DFT results

formula, symmetry, system, functional, remark, result
CsBaI3, Pm-3m, on the lattice of CsPbI3, GGA-PBEsol, -, ⟨dNN⟩ 3.390 Å; mean bond length between the Ba site and its 6 nearest neighbours 3.130 Å
orthorhombic ZrMnSi2, "Pmn21, No. 31", -, GGA-PBEsol, -, magnetic moment 0.25 μ_B/atom
orthorhombic RuSbAs, "Pmn21, No. 31", -, PET-OMat-S (machine-learned potential), -, volume 19.5 Å³/atom
Ga4Al4NP7, Cm, +2.4% shear strain between [001] and [010], GGA-PBE, -, calculated min. direct gap 0.297 eV
hexagonal Ag2O, -, -, revPBE+D3(BJ), -, bulk modulus B 115 GPa
monoclinic InGaO3, "Cm, No. 8", +3% axial strain along [001] at fixed cross-section, MACE-MPA-0 (machine-learned potential), -, E(ε) − E(0) 7.970 meV atom⁻¹; uniaxial stress σ (positive in tension) 6.505 GPa
orthorhombic GeSc2Se2Te2, "Imm2, No. 44", -, PET-OMAD-S (machine-learned potential), without LO-TO splitting, ω_max(Γ) 234 cm⁻¹
tetragonal Fe2PtNi9, "P4/mmm, No. 123", uniaxial strain ∥ [100]: -2%, PET-OMat-S (machine-learned potential), -, volume 11.3 Å³/atom
rhombohedral ordered Mg0.5Cd0.5S, "R-3m, No. 166", ε_biax = +0.75% in the (0001) plane, LDA, -, conduction-band effective mass 0.27 m0
rhombohedral PbSnSbBi, "R3m, No. 160", P = 1 GPa, GGA-PBE, -, relative volume change -2.773 %
monoclinic CsAgCoF4, "P21/c, No. 14", -, PBE+U, -, unit cell dimension a 6.198 Å; unit cell dimension b 9.425 Å; lattice constant c 12.31 Å; lattice angle β of the conventional cell 119.8 deg
tetragonal Sr3HfSnO7, "I4mm, No. 107", -, GGA-PBEsol, -, volume 14.3 Å³/atom
Li2AuGe, F-43m, +1.6% uniaxial strain along [001], GGA-PBEsol, -, N(E) within ~0.2 eV of EF 0.257 states/eV per atom; average vF 9.664 10⁵ m/s; E(ε) − E(0) 0.387 meV atom⁻¹; uniaxial stress σ (positive in tension) 0.559 GPa
monoclinic ordered CuIn0.5Ga0.5O2, "P2/m, No. 10", -, r²SCAN+D4, -, volume 12.2 Å³/atom
monoclinic TiNb5C3N3, "Cm, No. 8", ε_biax = -1.6% in the (010) plane, PET-MAD-S 1.6 (machine-learned potential), -, volume 10.8 Å³/atom
monoclinic ordered Sn0.5Si1.5GeC, "Cm, No. 8", uniaxial strain ∥ [001]: +1%, GGA-PBEsol, -, largest C–ligand distance in the first coordination shell 2.226 Å; avg. transverse strain εT -0.279 %
Na2Zn2CSe, P4mm, -2.4% uniaxial strain along [001], GGA-PBEsol, doubtful, lattice constant c 6.880 Å; shortest Na–neighbor distance in the first coordination shell 2.792 Å; largest Na–ligand distance in the first coordination shell 3.006 Å
Co2SnSi, Imm2, -, GGA-PBE, -, N(E) within ~0.4 eV of EF 0.662 states/eV per atom
trigonal HfZrTiO6, "P3m1, No. 156", -, GGA-PBEsol, -, calculated band-gap energy 1.96 eV
Si3C2Ge, P3m1, -, GGA-PBE, -, N(E) within ~0.4 eV of EF 0.150 states/eV per atom
hexagonal HgBi2, "P6/mmm, No. 191", -, GGA-PBE, -, (ρλ)_avg over directions 10.93 10⁻¹⁶ Ω m²; ab-plane ρ × λ 12.29 10⁻¹⁶ Ω m²; out-of-plane (c-axis) ρλ product 8.934 10⁻¹⁶ Ω m²; Hill-averaged Poisson ratio 0.363; polycrystalline P-wave velocity 2.315 km/s; polycrystalline transverse sound velocity 1.073 km/s
orthorhombic RuPd2Ni3Si3, "Amm2, No. 38", -, revTPSS, doubtful: it includes the strain energy of another functional's geometry, formation energy per atom -0.64 eV per atom
tetragonal InLiO, "P4/mmm, No. 123", -, r²SCAN, doubtful: it includes the strain energy of another functional's geometry, formation energy per atom -1.26 eV per atom
orthorhombic RuNi, "Cmmm, No. 65", -, LDA, -, N(E) within ~0.2 eV of EF 1.708 states/eV per atom; average vF 2.879 10⁵ m/s